According to PET-OMat-S (machine-learned potential), the hafnium aluminum carbide HfAlC<sub>2</sub> [P4/mmm] has a shear modulus (Hill average) of 120.8 GPa, a Young's modulus (Hill average) of 301.4 GPa, an elastic constant C11 of 398.6 GPa, an elastic constant C12 of 96.49 GPa, an elastic constant C13 of 113.5 GPa and an elastic constant C33 of 350.7 GPa.
At the PET-OMat-S (machine-learned potential) level, CuPtSbS<sub>2</sub> [Cmc2<sub>1</sub>] shows a shear modulus (Hill average) of 38.40 GPa, a Young's modulus (Hill average) of 101.3 GPa, a Poisson's ratio (Hill average) of 0.318, a longitudinal speed of sound in a polycrystal of 4.361 km/s, a transverse speed of sound in a polycrystal of 2.251 km/s and an elastic Debye temperature of 278.9 K.
At the PET-OMat-S (machine-learned potential) level, NbSi<sub>5</sub>C<sub>6</sub> [P3m1] shows a shear modulus (Hill average) of 116.7 GPa, a Young's modulus (Hill average) of 293.0 GPa, an elastic constant C11 of 412.3 GPa, an elastic constant C12 of 97.75 GPa, an elastic constant C13 of 79.92 GPa and an elastic constant C33 of 457.1 GPa.
At the PET-OMat-S (machine-learned potential) level, intermetallic TiIr<sub>2</sub>Ga [P4/mmm] shows a shear modulus (Hill average) of 80.22 GPa, a Young's modulus (Hill average) of 213.8 GPa, an elastic constant C11 of 378.7 GPa, an elastic constant C12 of 108.9 GPa, an elastic constant C13 of 162.7 GPa and an elastic constant C33 of 296.7 GPa.
At the PET-OMAD-S (machine-learned potential) level, In<sub>7</sub>P<sub>2</sub>As<sub>4</sub>Sb [R3m] shows a shear modulus (Hill average) of 24.50 GPa, a Young's modulus (Hill average) of 63.80 GPa, an elastic constant C11 of 90.84 GPa, an elastic constant C12 of 37.78 GPa, an elastic constant C13 of 31.75 GPa and an elastic constant C33 of 100.1 GPa.
At the BEEF-vdW level, the calcium gold arsenide CaAuAs [P6<sub>3</sub>mc] shows a shear modulus (Hill average) of 23.79 GPa, a Young's modulus (Hill average) of 62.11 GPa, an elastic constant C11 of 120.9 GPa, an elastic constant C12 of 74.16 GPa, an elastic constant C13 of 17.78 GPa and an elastic constant C33 of 66.17 GPa.
At the GGA-PBEsol level, Hg<sub>4</sub>S<sub>3</sub>Se [Pmn2<sub>1</sub>] shows a shear modulus (Hill average) of 15.04 GPa, a Young's modulus (Hill average) of 41.50 GPa, a Poisson's ratio (Hill average) of 0.380, a longitudinal speed of sound in a polycrystal of 3.163 km/s, a transverse speed of sound in a polycrystal of 1.394 km/s and an elastic Debye temperature of 157.7 K.
According to PET-OMat-S (machine-learned potential), intermetallic HfNbZn<sub>6</sub> [P4/mmm] has a shear modulus (Hill average) of 47.91 GPa, a Young's modulus (Hill average) of 124.5 GPa, an elastic constant C11 of 134.8 GPa, an elastic constant C12 of 91.61 GPa, an elastic constant C13 of 83.39 GPa and an elastic constant C33 of 143.5 GPa.
According to GGA-PBEsol, Pb<sub>5</sub>CdS<sub>2</sub>Se<sub>4</sub> [P1] has a shear modulus (Hill average) of 24.92 GPa, a Young's modulus (Hill average) of 64.38 GPa, a Poisson's ratio (Hill average) of 0.292, a longitudinal speed of sound in a polycrystal of 3.272 km/s and a transverse speed of sound in a polycrystal of 1.775 km/s.
According to SevenNet-0 (machine-learned potential), Al<sub>5</sub>As<sub>4</sub>Sb [R3m] has a shear modulus (Hill average) of 27.71 GPa, a Young's modulus (Hill average) of 72.41 GPa, an elastic constant C11 of 103.2 GPa, an elastic constant C12 of 42.84 GPa, an elastic constant C13 of 38.53 GPa and an elastic constant C33 of 115.5 GPa.
At the HSE level, the zinc vanadium oxide ZnVO<sub>3</sub> [Cmcm] shows a shear modulus (Hill average) of 32.01 GPa, a Young's modulus (Hill average) of 88.86 GPa, a largest spin moment on one atom of 0.788 μB, a Poisson's ratio (Hill average) of 0.388, a longitudinal speed of sound in a polycrystal of 6.687 km/s and a transverse speed of sound in a polycrystal of 2.860 km/s.
According to GFN1-xTB (tight binding), Al6PAs5 [P-4m2] has a shear modulus (Hill average) of 29.29 GPa, a Young's modulus (Hill average) of 76.82 GPa, an elastic constant C11 of 114.6 GPa, an elastic constant C12 of 33.65 GPa, an elastic constant C13 of 55.32 GPa and an elastic constant C33 of 92.68 GPa.